Simulation summary

F(i)–Zr(Hf) in monoclinic HfO2 in P21/c, #14 (in the q = -1 charge state) was studied in r²SCAN (remark: such values missed their lab check), where its initial-state O 1s binding-energy shift from the perfect crystal (one atom 4.0 Å from the defect's centre) equals -0.31 eV. P on Si's site next to Y on Zr's site in ZrSiO4 in I41/amd (charge 0) was studied in r²SCAN (remark: such values missed their lab check), where its initial-state O 1s binding-energy shift from the perfect crystal (mean over 2 atoms 1.3 Å from the defect's centre) equals 0.61 eV, its initial-state O 1s binding-energy shift from the perfect crystal (mean over 2 atoms 2.4 Å from the defect's centre) equals -0.46 eV, its initial-state O 1s binding-energy shift from the perfect crystal (mean over 2 atoms 2.8 Å from the defect's centre) equals 0.85 eV, its initial-state O 1s binding-energy shift from the perfect crystal (mean over 2 atoms 2.9 Å from the defect's centre) equals -0.38 eV, its initial-state O 1s binding-energy shift from the perfect crystal (mean over 2 atoms 3.7 Å from the defect's centre) equals -0.36 eV and its initial-state Si 2p binding-energy shift from the perfect crystal (one atom 4.5 Å from the defect's centre) equals -0.23 eV. A Sc(Ge) center in rutile GeO2 (in the q = -1 charge state) was studied in r²SCAN (remark: such values missed their lab check), where its initial-state O 1s binding-energy shift from the perfect crystal (mean over 4 atoms 2.0 Å from the defect's centre, the lower in value of 2 sorts there) equals -1.11 eV, its initial-state O 1s binding-energy shift from the perfect crystal (mean over 2 atoms 2.0 Å from the defect's centre, the higher in value of 2 sorts there) equals -0.86 eV, its initial-state Ge 2p binding-energy shift from the perfect crystal (mean over 2 atoms 2.9 Å from the defect's centre) equals -0.52 eV, its initial-state O 1s binding-energy shift from the perfect crystal (mean over 4 atoms 3.3 Å from the defect's centre) equals -0.24 eV and its initial-state Ge 2p binding-energy shift from the perfect crystal (mean over 3 atoms 3.4 Å from the defect's centre) equals -0.35 eV. Within r²SCAN, Ti(Zr)–Ca(Zr) in monoclinic ZrO2 (in the q = -2 charge state) (remark: such values missed their lab check) is found to have an initial-state O 1s binding-energy shift from the perfect crystal (one atom 0.8 Å from the defect's centre) of -0.19 eV, an initial-state O 1s binding-energy shift from the perfect crystal (one atom 2.3 Å from the defect's centre) of -0.11 eV, an initial-state O 1s binding-energy shift from the perfect crystal (one atom 2.4 Å from the defect's centre) of -0.04 eV, an initial-state O 1s binding-energy shift from the perfect crystal (one atom 2.5 Å from the defect's centre) of -0.67 eV, an initial-state O 1s binding-energy shift from the perfect crystal (one atom 3.0 Å from the defect's centre, the lower in value of 2 sorts there) of -0.88 eV and an initial-state O 1s binding-energy shift from the perfect crystal (one atom 3.0 Å from the defect's centre, the higher in value of 2 sorts there) of -0.54 eV. Hf(Y)–Ge(Y) in bixbyite Y2O3 (charge state -2, on the Y site with 6 O neighbors at 2.28 Å and the Y site with 6 O neighbors at 2.25–2.33 Å) was studied in r²SCAN (remark: such values missed their lab check), where its initial-state O 1s binding-energy shift from the perfect crystal (one atom 3.9 Å from the defect's centre) equals -1.30 eV, its initial-state O 1s binding-energy shift from the perfect crystal (one atom 4.0 Å from the defect's centre) equals -0.22 eV and its initial-state O 1s binding-energy shift from the perfect crystal (one atom 4.7 Å from the defect's centre) equals -0.63 eV. O(i)–Hf(La) in hexagonal La2O3 (in the q = -1 charge state) was studied in r²SCAN (remark: such values missed their lab check), where its initial-state O 1s binding-energy shift from the perfect crystal (one atom 1.0 Å from the defect's centre) equals -0.70 eV, its initial-state O 1s binding-energy shift from the perfect crystal (mean over 3 atoms 2.4 Å from the defect's centre) equals 0.29 eV, its initial-state O 1s binding-energy shift from the perfect crystal (mean over 3 atoms 2.9 Å from the defect's centre) equals -0.43 eV, its initial-state O 1s binding-energy shift from the perfect crystal (one atom 3.2 Å from the defect's centre) equals 0.01 eV and its initial-state O 1s binding-energy shift from the perfect crystal (one atom 3.4 Å from the defect's centre) equals -0.48 eV. W(Hf)–C(O) in HfZrO4 in Pc, #7 (polar orthorhombic polymorph, (001) planes occupied alternately by hafnium and zirconium, defect of net charge 0 at the oxygen position 2.04 to 2.13 Å from 2 Hf and 2.17 Å from 1 Zr) was studied in r²SCAN (remark: such values missed their lab check), where its initial-state O 1s binding-energy shift from the perfect crystal (one atom 3.1 Å from the defect's centre) equals 0.05 eV, its initial-state O 1s binding-energy shift from the perfect crystal (one atom 3.2 Å from the defect's centre) equals -0.04 eV, its initial-state O 1s binding-energy shift from the perfect crystal (one atom 3.3 Å from the defect's centre) equals -0.21 eV, its initial-state O 1s binding-energy shift from the perfect crystal (one atom 3.4 Å from the defect's centre) equals 0.05 eV, its initial-state O 1s binding-energy shift from the perfect crystal (one atom 3.5 Å from the defect's centre) equals 0.05 eV and its initial-state O 1s binding-energy shift from the perfect crystal (one atom 3.6 Å from the defect's centre) equals 0.04 eV. V(O)–N(O) in rhombohedral perovskite LaAlO3 (in the q = +3 charge state) was studied in r²SCAN (remark: such values missed their lab check), where its initial-state O 1s binding-energy shift from the perfect crystal (one atom 3.3 Å from the defect's centre) equals 0.59 eV, its initial-state O 1s binding-energy shift from the perfect crystal (one atom 3.4 Å from the defect's centre) equals 0.60 eV, its initial-state O 1s binding-energy shift from the perfect crystal (one atom 3.5 Å from the defect's centre) equals 0.31 eV, its initial-state O 1s binding-energy shift from the perfect crystal (one atom 3.7 Å from the defect's centre) equals 0.55 eV and its initial-state O 1s binding-energy shift from the perfect crystal (one atom 4.8 Å from the defect's centre) equals 0.59 eV. Sn(Ga)–Mg(Ga) in β-Ga2O3 (0 charge state, on the gallium site with 6 oxygen neighbors between 1.94 and 2.07 Å) was studied in r²SCAN (remark: such values missed their lab check), where its initial-state O 1s binding-energy shift from the perfect crystal (one atom 1.3 Å from the defect's centre) equals -0.15 eV, its initial-state O 1s binding-energy shift from the perfect crystal (one atom 1.5 Å from the defect's centre) equals 0.02 eV, its initial-state O 1s binding-energy shift from the perfect crystal (one atom 2.5 Å from the defect's centre, the lower in value of 2 sorts there) equals -0.64 eV, its initial-state O 1s binding-energy shift from the perfect crystal (one atom 2.5 Å from the defect's centre, the higher in value of 2 sorts there) equals -0.48 eV, its initial-state O 1s binding-energy shift from the perfect crystal (one atom 2.6 Å from the defect's centre, the lower in value of 2 sorts there) equals 0.29 eV and its initial-state O 1s binding-energy shift from the perfect crystal (one atom 2.6 Å from the defect's centre, the higher in value of 2 sorts there) equals 0.39 eV. Within r²SCAN, B on Mg's site next to F on O's site in MgO in Fm-3m (charge +2) (remark: such values missed their lab check) is found to have an initial-state O 1s binding-energy shift from the perfect crystal (mean over 2 atoms 1.8 Å from the defect's centre) of 2.62 eV, an initial-state O 1s binding-energy shift from the perfect crystal (one atom 2.6 Å from the defect's centre) of 2.53 eV, an initial-state O 1s binding-energy shift from the perfect crystal (mean over 2 atoms 3.8 Å from the defect's centre) of 0.71 eV and an initial-state O 1s binding-energy shift from the perfect crystal (one atom 3.9 Å from the defect's centre) of 0.86 eV. Si(Al)–La(Al) in sapphire (Al2O3) (in the q = +1 charge state) was studied in r²SCAN (remark: such values missed their lab check), where its initial-state O 1s binding-energy shift from the perfect crystal (mean over 3 atoms 1.5 Å from the defect's centre) equals 0.51 eV, its initial-state O 1s binding-energy shift from the perfect crystal (mean over 3 atoms 2.8 Å from the defect's centre) equals -0.04 eV, its initial-state O 1s binding-energy shift from the perfect crystal (mean over 3 atoms 2.9 Å from the defect's centre) equals 0.73 eV, its initial-state O 1s binding-energy shift from the perfect crystal (mean over 2 atoms 3.5 Å from the defect's centre) equals 0.52 eV and its initial-state O 1s binding-energy shift from the perfect crystal (mean over 3 atoms 4.2 Å from the defect's centre) equals 0.60 eV. Within r²SCAN, a vacancy of O next to interstitial H in HfSiO4 in I41/amd (charge -1) (remark: such values missed their lab check) is found to have an initial-state O 1s binding-energy shift from the perfect crystal (one atom 3.0 Å from the defect's centre) of -0.23 eV, an initial-state O 1s binding-energy shift from the perfect crystal (one atom 3.1 Å from the defect's centre) of -0.34 eV, an initial-state O 1s binding-energy shift from the perfect crystal (one atom 3.2 Å from the defect's centre) of -0.32 eV, an initial-state O 1s binding-energy shift from the perfect crystal (one atom 3.3 Å from the defect's centre, the lower in value of 2 sorts there) of -0.64 eV, an initial-state O 1s binding-energy shift from the perfect crystal (one atom 3.3 Å from the defect's centre, the higher in value of 2 sorts there) of -0.40 eV and an initial-state O 1s binding-energy shift from the perfect crystal (one atom 3.9 Å from the defect's centre) of -0.65 eV. Within r²SCAN, Mg(Ti)–Al(Ti) in tetragonal SrTiO3 in I4/mcm, #140 (in the q = -1 charge state) (remark: such values missed their lab check) is found to have an initial-state O 1s binding-energy shift from the perfect crystal (one atom 2.8 Å from the defect's centre, the 2nd highest in value of 3 sorts there) of -0.30 eV, an initial-state O 1s binding-energy shift from the perfect crystal (one atom 2.8 Å from the defect's centre, the highest in value of 3 sorts there) of -0.17 eV, an initial-state O 1s binding-energy shift from the perfect crystal (one atom 3.0 Å from the defect's centre) of -0.34 eV, an initial-state O 1s binding-energy shift from the perfect crystal (one atom 3.9 Å from the defect's centre) of -0.18 eV and an initial-state O 1s binding-energy shift from the perfect crystal (one atom 4.1 Å from the defect's centre) of -0.20 eV. Within r²SCAN, N on O's site next to interstitial H in cubic Sc2O3 in Ia-3 (charge 0) (remark: such values missed their lab check) is found to have an initial-state O 1s binding-energy shift from the perfect crystal (one atom 2.3 Å from the defect's centre) of 0.05 eV, an initial-state O 1s binding-energy shift from the perfect crystal (one atom 2.7 Å from the defect's centre) of -0.06 eV, an initial-state O 1s binding-energy shift from the perfect crystal (mean over 2 atoms 2.8 Å from the defect's centre) of 0.01 eV, an initial-state O 1s binding-energy shift from the perfect crystal (one atom 3.1 Å from the defect's centre) of 0.03 eV and an initial-state O 1s binding-energy shift from the perfect crystal (mean over 2 atoms 3.2 Å from the defect's centre) of 0.01 eV.